First-principles data

Within DFT (LDA), the PbGe (110) surface (F-43m, No. 216) (9.1 Å thick layer) (remark: doubtful: it includes the strain energy of another functional's geometry) is found to have a surface energy σ of 0.69 J/m².

the TaWSi4 (100) surface (C2/m, No. 12) (12.0 Å thick layer) was studied in DFT-PBE, where its electron work function equals 4.26 eV.

Neutral Sb_Bi in Ge2BiSbTe5 (Cm, No. 8) (36-atom supercell, elemental reference states) was studied in r2SCAN+rVV10 (remark: doubtful: it includes the strain energy of another functional's geometry), where its defect formation enthalpy ΔHf equals 0.19 eV.

Within DFT-PBEsol, the (11-20) surface of Nb2CN (R-3m) (9.5 Å film) is found to have an electron work function of 3.76 eV.

A neutral Te vacancy (site 3 of 6) in a sheet of Mo4SSeTe6 (24-atom cell) was studied in DFT-PBEsol, where its geometric thickness (center to center of the outermost atoms) equals 10.71 Å, its mean radial shift ⟨Δr⟩ of the defect's first neighbours (negative if inward) equals -0.016 Å and its greatest distance moved by any host atom equals 0.230 Å.

the ordered Na0.5Li0.5GaTe2 (100) surface (I-4, No. 82) (16.9 Å thick layer) was studied in DFT-PBEsol, where its ionisation energy equals 5.35 eV.

Within DFT-PBEsol, LaSi2NbO8 (I-4m2) is found to have a total (electronic + ionic) dielectric constant of 17.5.

NbW (Cmme) was studied in DFT-PBE, where its D(E) averaged from about 0.2 eV below to about 0.2 eV above EF equals 0.621 states/eV per atom.

FeCo4Ni3 (P-4m2) was studied in DFT-PBEsol, where its D(E) averaged from about 0.4 eV below to about 0.4 eV above EF equals 0.988 states/eV per atom, its electron spin polarization in an energy window around EF equals -58.56 % and its largest local magnetic moment (spin contribution) equals 2.681 μB.

Within DFT-PBEsol, Ga_Ge (site 1 of 3) in ordered Ge1.5Si1.5N4 (Cc, No. 9) (1/6 substitution) (remark: doubtful) is found to have a M_tot per cell of 0.499 μB and a largest local magnetic moment (spin contribution) of 0.089 μB.

Within PET-OMat-S (machine-learned potential), VMoCo2Si2 (P-4m2, No. 115) is found to have an excess enthalpy over a mechanical mixture of F-43m VCoSi and F-43m MoCoSi of -30.49 meV per atom.

Within DFT-PBEsol, Co3Se4 (C2/m, No. 12) is found to have a smallest interatomic separation of 2.314 Å.

the wurtzite AlP (10-10) surface (16.7 Å thick layer) was studied in PBE0@PBE, where its electron affinity χ equals 3.30 eV.

Within DFT-PBEsol, Ga_Cd (site 3 of 6) in ordered CdS0.5Se0.5 (P3m1, No. 156) (1/18 substitution) (remark: doubtful) is found to have an avg. dopant–NN distance (4 neighbors) of 2.403 Å.

Neutral V_Si (site 4 of 4) in ordered Hf0.25Ti0.75Si (Pm, No. 6) (32-atom supercell, elemental reference states) was studied in optB88-vdW (remark: doubtful: it includes the strain energy of another functional's geometry), where its defect formation enthalpy ΔHf equals 2.36 eV.

Pd4Ni2Sn3 (Amm2) was studied in TPSS (remark: doubtful: it includes the strain energy of another functional's geometry), where its E_f equals -0.42 eV/atom.